First-principles data

## one adsorbed Re atom on an Al(111) substrate
RPBE results
remark: the same calculation in r2SCAN+rVV10 missed its lab check on barriers; the adatom is metastable, as it's lower once it enters or rearranges the surface; functionals disagree on its spin
minimum activation energy for surface diffusion by hopping: 0.256 eV
adatom–substrate atom exchange barrier: 0.090 eV

## one adsorbed Ge atom on the bare (110) surface of GaAs
GGA-PBEsol results
remark: the same calculation in r2SCAN+rVV10 missed its lab check on barriers
minimum activation energy for surface diffusion by hopping: 0.569 eV
adatom migration barrier for hopping in the second most favorable direction: 0.928 eV

## one adsorbed P atom on an Ag(111) substrate
GGA-PBEsol results
remark: the same calculation in r2SCAN+rVV10 missed its lab check on barriers
minimum activation energy for surface diffusion by hopping: 0.141 eV

## one adsorbed Al atom on the bare (110) surface of RuO2
rev-vdW-DF2 results
remark: the same calculation in r2SCAN+rVV10 missed its lab check on barriers
minimum activation energy for surface diffusion by hopping: 0.514 eV
adatom migration barrier for hopping in the second most favorable direction: 1.387 eV

## a single Mo adatom on bare C54-TiSi2(001)
RPBE results
remark: the same calculation in r2SCAN+rVV10 missed its lab check on barriers; the adatom is metastable, as it's lower once it enters or rearranges the surface; it may sink or react before it hops; probably depends on the cell's size; the thin slab distorts; the surface is metastable, as it has a lower form
minimum activation energy for surface diffusion by hopping: 0.211 eV

## single Mn atom adsorbed on monolayer WS2
HSE06//r²SCAN+rVV10 results
remark: the same calculation in r2SCAN+rVV10 missed its lab check on barriers; functionals disagree on its spin
minimum activation energy for surface diffusion by hopping: 0.005 eV

## one adsorbed Re atom on the bare (100) surface of TaC
rev-vdW-DF2 results
remark: the same calculation in r2SCAN+rVV10 missed its lab check on barriers; functionals disagree on its spin
minimum activation energy for surface diffusion by hopping: 0.256 eV

## a single Pt adatom on Mo(100)
RPBE results
remark: the same calculation in r2SCAN+rVV10 missed its lab check on barriers
minimum activation energy for surface diffusion by hopping: 0.695 eV
adatom migration barrier for hopping in the second most favorable direction: 0.727 eV

## isolated Nb adatom on clean β-Mo2N(001)
rev-vdW-DF2 results
remark: the same calculation in r2SCAN+rVV10 missed its lab check on barriers; the adatom is metastable, as it's lower once it enters or rearranges the surface
minimum activation energy for surface diffusion by hopping: 0.675 eV

## a single Co adatom on one layer of pseudomorphic Pd on Cu(111)
r²SCAN+rVV10 results
remark: not checked against measurements; a lower site may have been missed; the adatom is metastable, as it's lower once it enters or rearranges the surface; the adatom is partly embedded, or the surface buckles under it; the added element's arrangement is assumed
minimum activation energy for surface diffusion by hopping: 0.186 eV
adatom–substrate atom exchange barrier: 0.694 eV

## one adsorbed Ta atom on an Zr(0001) substrate
RPBE results
remark: the same calculation in r2SCAN+rVV10 missed its lab check on barriers; the program warned about an electronic state; the slab's magnetism may be an artefact
minimum activation energy for surface diffusion by hopping: 0.127 eV
adatom–substrate atom exchange barrier: 0.735 eV

## single W adatom on Ta(110) with Ni in a quarter of its top layer
GGA-PBEsol results
remark: not checked against measurements; the adatom is metastable, as it's lower once it enters or rearranges the surface; it may sink or react before it hops; the added element's arrangement is assumed
minimum activation energy for surface diffusion by hopping: 1.846 eV
adatom–substrate atom exchange barrier: 0.105 eV

## one Pt atom adsorbed on the Ti(0001) slab with an applied equibiaxial tensile strain of 1.5%
r²SCAN+rVV10 results
remark: not checked against measurements
minimum activation energy for surface diffusion by hopping: 0.192 eV

## H/anatase TiO2(101) (single adatom, bare surface)
r²SCAN+rVV10 results
remark: this method missed its lab check on barriers
minimum activation energy for surface diffusion by hopping: 0.774 eV
adatom migration barrier for hopping in the second most favorable direction: 1.335 eV

## one adsorbed In atom on an Re(0001) substrate
RPBE results
remark: the same calculation in r2SCAN+rVV10 missed its lab check on barriers
minimum activation energy for surface diffusion by hopping: 0.071 eV

## a single Fe adatom on monolayer 1T-SnS2
HSE06//r²SCAN+rVV10 results
remark: the same calculation in r2SCAN+rVV10 missed its lab check on barriers; the program warned about an electronic state; may depend on the cell and k-mesh; assumes that the spin changes freely along the path
minimum activation energy for surface diffusion by hopping: 0.471 eV

## one adsorbed Ag atom on the bare (100) surface of MgO
rev-vdW-DF2 results
remark: the same calculation in r2SCAN+rVV10 missed its lab check on barriers
minimum activation energy for surface diffusion by hopping: 0.122 eV

## one adsorbed Pd atom on an Rh(100) substrate
RPBE results
remark: the same calculation in r2SCAN+rVV10 missed its lab check on barriers
minimum activation energy for surface diffusion by hopping: 0.663 eV

## one adsorbed Zr atom on the bare (100) surface of ZrN
RPBE results
remark: the same calculation in r2SCAN+rVV10 missed its lab check on barriers; the program warned about an electronic state
minimum activation energy for surface diffusion by hopping: 0.864 eV

## lone iron adatom on Fe(110)
r²SCAN+rVV10 results
remark: this method missed its lab check on barriers
minimum activation energy for surface diffusion by hopping: 0.299 eV

## adsorbed Cr monomer on ML 1T-ZrS2
r²SCAN+rVV10 results
remark: this method missed its lab check on barriers; may depend on the cell and k-mesh
minimum activation energy for surface diffusion by hopping: 0.634 eV

## adsorbed O monomer on ML 1T-HfS2
rev-vdW-DF2 results
remark: the same calculation in r2SCAN+rVV10 missed its lab check on barriers; the adatom is metastable, as it's lower once it enters or rearranges the surface; it may sink or react before it hops
minimum activation energy for surface diffusion by hopping: 1.496 eV

## one adsorbed Sb atom on an Zn(0001) substrate
RPBE results
remark: the same calculation in r2SCAN+rVV10 missed its lab check on barriers
minimum activation energy for surface diffusion by hopping: 0.166 eV

## one adsorbed Al atom on the bare (100) surface of TiC
RPBE results
remark: the same calculation in r2SCAN+rVV10 missed its lab check on barriers
minimum activation energy for surface diffusion by hopping: 0.414 eV